{"compound": "InGaZnO4 (amorphous, low density, 4.75 g/cm³)", "system": "O atom (bonded to 1 In, 1 Ga and 1 Zn; 2.90 Å from the defect) at an O vacancy (charge 0; the missing O was bonded to 1 In and 2 Ga; nearest metals Ga at 1.5 Å, In at 1.9 Å, Ga at 2.7 Å, Zn at 3.2 Å and Zn at 3.3 Å)", "method": "DFT-r2SCAN", "remark": "such values missed their lab check; a learned potential made the glass", "nuclear quadrupole coupling constant C_Q of ¹⁷O [MHz]": 5.32, "electric field gradient asymmetry parameter": 0.15}